Crystal & Symmetry & Case & Theory & Remark & Result \\
\hline
anatase-phase TiO₂ (space group I41/amd) with 3.12% of the Ti atoms replaced by Sb (9.1×10²⁰ cm⁻³) & - & periodic dopants in the neutral charge state, lattice vectors of the r2SCAN-relaxed undoped host, spin-orbit effects omitted & TASK on r2SCAN geometries & the same calculation in HSE06 missed its lab check & computed change in the band gap on doping (between the host-like band edges) 0.124 eV \\
alpha-Al2O3 & R-3c & Y on Al's site next to a vacancy of Al, charge -3, atom: O with 2 Al at 1.71 to 1.79 Å and 1 Y at 1.98 Å, 2.0 Å from the defect & r2SCAN ΔSCF & such values missed their lab check & core-level O 1s binding-energy shift (relative to the perfect crystal) -2.52 eV; initial-state part of the O 1s shift (relative to the perfect crystal) -2.56 eV; final-state (screening) part of the O 1s shift (relative to the perfect crystal) 0.04 eV \\
Al on the Co site at the Σ9 (221)[11̄0] symmetric tilt GB in CaF₂-type CoSi₂ & - & solute coverage 0.79 atoms/nm² & RPBE & not checked against measurements & segregation energy from the same sort of site in bulk CoSi2 (negative if bound) (most stable site) -0.74 eV \\
wurtzite aluminum nitride & - & magnesium–yttrium complex (Mg_Al–Y_Al), charge 0, spin 1/2, about Cs symmetry, nucleus: N with 3 Al at 1.84 to 1.86 Å and 1 Mg at 1.98 Å, 3.09 Å from the atom with the most spin, mean of 2 alike & PBEsol on HSE06 geometries & - & isotropic ¹⁴N hyperfine coupling a 1.13 MHz; axial ¹⁴N hyperfine coupling b (A∥ = a + 2b) 2.88 MHz; quadrupole coupling eQVzz/h of ¹⁴N -0.30 MHz; net spin on the atom (in its Voronoi cell) 0.058 electrons \\
c-indium oxide & - & carbon–hydrogen complex (C_O–Hᵢ), spin-polarized, total moment 1 μB at charge state +2 and 0 μB at charge state +1 & HISS & it has rearranged away from the named sites; one charge is never the lowest (negative U); such values missed their lab check & vertical photoionization energy (electron release from charge +1) 2.00 eV \\
amorphous GeO₂ with one added Rh atom & - & q = +1 e, averaged over the simulation cells & r²SCAN & a learned potential made the glass & Bader charge of Rh (at the transition state of migration) 0.69 e; net spin moment (at the transition state of migration) 1 μB; distance from Rh to its nearest atom (at the transition state of migration) 2.12 Å; strain energy of the glass (at the transition state of migration) 0.85 eV \\
bare zinc-blende ZnS(110) & - & etch step *SH + *SH → *S + H2S(g) (H2S forming from SH and a neighbouring SH; once the site has reacted with 2 HCl), 1.22 nm² cell & r2SCAN+rVV10 & not checked against measurements; a higher saddle may lie on the way; a spin crossing wasn't calculated; other bonds change too; the initial surface may have a lower form; the path doesn't form the gaseous product; the saddle covers only a later part of the step; the saddle covers only part of the step & reverse barrier (from the adsorbed products) 0.87 eV \\
vapor-phase reaction of Pt(CH₂CHCH₂)₂ with SiH₃N(CH₃)₂ to form Pt(CH₂CHCH₂)(N(CH₃)₂) and SiH₃CH₂CHCH₂ & - & - & ωB97M-V//ωB97X-D3(BJ) & - & Eckart tunneling factor at the highest transition state (100 °C) 1; Eckart tunneling factor at the highest transition state (200 °C) 1; Eckart tunneling factor at the highest transition state (300 °C) 1; Eckart tunneling factor at the highest transition state (400 °C) 1 \\